Calculated properties

BiY4AsO4 (space group Cmmm, no. 65) | r²SCAN (remark: doubtful: the cell and its end members may not have kept one structure) | excess enthalpy over a mechanical mixture of I4/mmm Y2BiO2 and I4/mmm Y2AsO2: 11.24 meV atom⁻¹